First-principles data

At the r²SCAN level, InZn3Sr [I4mm] shows a volume-specific absorption cross-section σ_abs/V of a small sphere in H₂O (400–700 nm) of 22 μm²/μm³ and a volume-specific absorption cross-section σ_abs/V of a small sphere in H₂O (700–1350 nm) of 5.0 μm²/μm³.
At the r²SCAN level, LiH2C5O4 [P-1] shows a conduction-band effective mass of 7.90 m_e.
At the r²SCAN level, Cd2BiNaF8 [I4/mmm] shows an n-type DOS effective mass of 1.0 m_e, an effective density of states for electrons at T = 300 K of 2.5e+19 cm⁻³, an energy separation between the two lowest conduction bands of 1.75 eV, a hole effective mass of 3.9 m_e, a hole DOS mass mdh of 6.3 m_e and a valence band effective density of states Nv at 300 K of 4e+20 cm⁻³.
According to r²SCAN, Zn3AuPdIrZr3 [P-6] has a DOS at the Fermi level (SOC included) of 0.50 per eV per atom.
At the r2SCAN+rVV10 shifted to the HSE06 gap level, InNaK2I4 [P2/m] shows an index of refraction at 8° to the a-axis for a wavelength of 589 nm of 2.02, a nb(589 nm) of 2.04 and a refractive index at 589 nm approximately along c* of 2.05.
According to r²SCAN, YRu2 [Fd-3m] has a minimum Ru–Ru interatomic distance of 2.66 Å and a closest Y–Ru contact distance of 3.11 Å.
At the HSE06 level, PdThP2 [I-4m2] shows a calculated band gap of 0.00 eV.
At the r²SCAN level, Zr20Si13 [P2/m] shows a ΔEf of -0.86 eV/atom.
According to r2SCAN+U+rVV10, CsKVBr6 [Cm] has a closest V–Br contact distance of 2.48 Å, a closest K–Br contact distance of 3.46 Å and a closest Cs–Br contact distance of 3.62 Å.
According to r2SCAN+rVV10 shifted to the HSE06 gap, Rb2Ac2NpS6 [C2/m] has a refractive index at 589 nm normal to the ab plane of 1.99, a na(589 nm) of 2.16 and a nb(589 nm) of 2.16.
According to HSE06, MgCo5P8O28 [P-1] has a calculated band gap of 0.39 eV.
At the r²SCAN level, ThRhH6 [R-3m] shows a volume-specific absorption cross-section σ_abs/V of a small sphere in H₂O (400–700 nm) of 9.4 μm²/μm³ and a volume-specific absorption cross-section σ_abs/V of a small sphere in H₂O (700–1350 nm) of 19 μm²/μm³.